We ran transition-state theory on rev-vdW-DF2//r²SCAN+rVV10 on tetrakis(dimethylamido)zirconium adsorbed on a full inhibitor layer of (dimethylamino)trimethylsilane (bound by SiMe3(NMe2) + H* → SiC3H9* + C2H7N; 3.0 per nm²) on m-ZrO2(-111) hydroxylated with 4.5 bridging OH nm⁻² (A = 1.33 nm² per cell) (remark: not checked against measurements; with estimated vibrations) and found that its log10 of the rate constant of molecular desorption in s⁻¹ (150 °C) is 12.8.
When the reaction CFO* → CF* + O* on Ru(0001) is calculated with rev-vdW-DF2 (remark: this method missed its lab check), the activation barrier from the adsorbed reactant is 1.15 eV.
When the Se⁻ + CF3 channel in DEA to Se(CF3) in the gas phase is calculated with CCSD(T)//ωB97X-D3(BJ) (remark: not checked against measurements), the thermochemical threshold energy at 0 K is 0.62 eV.
We ran dielectric-dependent range-separated hybrid r²SCAN on substitutional molybdenum on the sulfur sublattice of an unsupported 2H-MoS2 monolayer at 2% tensile biaxial strain and found that its most stable charge with Fermi level in mid gap is 0.00 e, its highest stable charge is 1 e and its lowest stable charge is -1 e.
We ran HSE06 on r²SCAN+rVV10 geometries on wurtzite Al0.417In0.583N, 180° domain wall, (10-10) wall plane (IDB* boundary (zigzag), random-alloy model with 216 sites, one configuration only) (remark: not checked against measurements; the path didn't fully converge) and found that its mean barrier for the wall to move one step, held flat is 512 mJ/m².
When the reaction Al-N + H2 → Al-H + H-N of one molecule with one Al-N bond in AlN in non-crystalline form (one typical site with d(Al–N) = 1.97 Å, CN(attacked Al) = 4 N, CN(leaving N) = 4 Al, ∠Al–N–Al = 89°, 107° and 112° to this bond) is calculated with r²SCAN+rVV10 (remark: this method missed its lab check on reaction energies; a learned potential made the glass; other bonds change too; the search is unsure in glasses with a metal), the free energy of reaction (each gas at 1 bar, 25 °C) is 1.51 eV, the free energy of reaction (each gas at 1 bar, 400 °C) is 2.03 eV and the free energy of reaction (each gas at 1 bar, 900 °C) is 2.73 eV.
When Zn diffusion via vacancies in TiSi2 in Fddd (replacing silicon, with a silicon-site vacancy as its partner, axes labelled in order of increasing length a, b, c) is calculated with r²SCAN (remark: this method missed its lab check), the activation energy of diffusion at a fixed vacancy concentration is 0.66 eV.
We ran HISS on interstitial H in amorphous In-Ga-Zn oxide (In:Ga:Zn = 10:1:1) (177-atom sample no. 4) (remark: a learned potential made the glass; not checked against measurements) and found that its transition level below conduction band (+1/-1, between each charge's most stable site, counting only the hydride at -1) is -0.74 eV and its transition level below conduction band (+1/-1, between each charge's most stable site) is -0.71 eV.
We ran LAK + Boltzmann transport on Al-terminated CsCl-type NiAl(100) with 7.6 O atoms per nm², deposited at random and annealed (mean of 2 realizations, slab cross-section 131 Å²) (remark: the same calculation in r2SCAN missed its lab check on pure metals) and found that its diffuseness 1 - p of electron scattering (share of drift momentum lost, 0 if specular) is 0.761 and its added resistivity times thickness per surface of a thick film is 8.59 μΩ cm nm.
We ran transition-state theory on optB88-vdW//r²SCAN+rVV10 on the reaction [C4H7O2]* + Hf(NMe2)4 → NMe2* + [C4H7O2]Hf(NMe2)3 (Hf(NMe2)4 = tetrakis(dimethylamido)hafnium) at a full inhibitor layer of butanoic acid (bound by nPrCOOH + OH* → C4H7O2* + H2O; 3.4 per nm²), less one molecule per cell, on amorphous SiO2 with 4.1 OH per nm² (1.45 nm² cell, gas at 10 Pa) (remark: not checked against measurements; a higher saddle may lie on the way; an unconfirmed saddle; one patch of a glass that a learned potential made; the by-product is still bonded; the slab has a lower form; with estimated vibrations) and found that its log10 of the net rate per site in s⁻¹, ignoring competing reactions (150 °C) is -5.9, its log10 of the net rate per site in s⁻¹, ignoring competing reactions (250 °C) is -5.8 and its log10 of the net rate per site in s⁻¹, ignoring competing reactions (350 °C) is -5.7.
We ran ωB97M-V/SMD//B3LYP-D4 on the cleavage of the Si–H bond in the Si(OSiH3)(SiH3)2–H cluster model of native silicon oxide by OH⁻ in aqueous solution (3 extra explicit H2O, [etchant] = 1 M, associative pathway) (remark: this method missed its lab check) and found that its Gibbs energy of the reactant complex relative to the separated reactants (25 °C) is 36.5 kJ/mol, its Gibbs energy of the intermediate relative to the separated reactants (adduct, 25 °C) is 7.1 kJ/mol, its Gibbs energy of the second transition state relative to the separated reactants (Si-H breaks and 2 H transfers, 25 °C) is 36.4 kJ/mol and its Gibbs energy of the product complex relative to the separated reactants (25 °C) is -92.1 kJ/mol.
When randomly placed Ta vacancies in Ta2Si in I4/mcm (6.2 per 100 lattice sites, or 9% of the Ta sites) is calculated with GGA-PBEsol, the typical distance from Si to the nearest Si is 2.47 Å, the typical distance from Si to the nearest Ta is 2.58 Å and the typical distance from Ta to the nearest Ta is 2.78 Å.
We ran HSE06 ΔSCF on r²SCAN geometries on Cl on the S site neighboring N on the S site in 2H-WS2 in P63/mmc (2H polytype, at the measured lattice, charge 0, atom: Cl with 3 W at 2.52 Å, 1 N at 2.77 Å and 6 S at 3.16 to 3.17 Å, part of the defect) (remark: such values missed their lab check, which had only other elements) and found that its core-level Cl 2p binding-energy shift (relative to Cl on S's site at charge +1) is -1.04 eV.
We ran transition-state theory on r²SCAN+rVV10 (no better than guessing on published processes) on the initial uptake of Mo(CO)6 after the inhibitor acetylacetone (enol) (100 Pa; a full layer wherever it stays) on bare Mo(110) versus amorphous Si3N4 with 4.3 NH2 and 4.3 NH per nm² (precursor at 10 Pa) (remark: this method missed its lab check on sticking probabilities; first steps on ideal surfaces, not a film's selectivity; one patch of a glass that a learned potential made; the limits are for a further step that takes 1 s or no time; the slab has a lower form; this approach missed its lab check on selectivity; uptake on Mo(110) is rough) and found that its lower limit of log10 of the uptake rate on Mo(110) over that on Si3N4 (150 °C) is -14.0, its lower limit of log10 of the uptake rate on Mo(110) over that on Si3N4 (250 °C) is -14.2, its lower limit of log10 of the uptake rate on Mo(110) over that on Si3N4 (350 °C) is -12.6, its upper limit of log10 of the uptake rate on Mo(110) over that on Si3N4 (150 °C) is -5.9, its upper limit of log10 of the uptake rate on Mo(110) over that on Si3N4 (250 °C) is -5.4 and its upper limit of log10 of the uptake rate on Mo(110) over that on Si3N4 (350 °C) is -5.1.
We ran B3LYP-D4/C-PCM on the first transition state in the aqueous cleavage of the Si-N bond of Si(NH2)3-N(SiH3)2 (a cluster model of silicon nitride) by H3PO4 with H3O⁺ (3 further explicit waters, etchant at 1 mol/L, its parts already together, associative path; at this point: Si-O forms) and found that its Si-N distance (bond to the leaving group) is 1.688 Å, its magnitude of the imaginary frequency is 40 cm-1, its Si-O distance (forming bond) is 2.900 Å and its angle between the forming bond and the bond to the leaving group is 86 degrees.
When an O atom (bonded to 1 Ga and 2 Zn; 2.93 Å from the defect) at interstitial H (charge -1; as H on metal; nearest metals Zn at 1.7 Å, Ga at 1.9 Å, Ga at 2.5 Å, Ga at 2.8 Å and Zn at 3.1 Å) in amorphous In-Ga-Zn oxide (In:Ga:Zn = 1:2:1) is calculated with r²SCAN (remark: such values missed their lab check; a learned potential made the glass; usually not the lowest form at this charge; includes a lasting rearrangement of the glass), the quadrupole coupling C_Q of ¹⁷O is 5.06 MHz and the field-gradient asymmetry η is 0.31.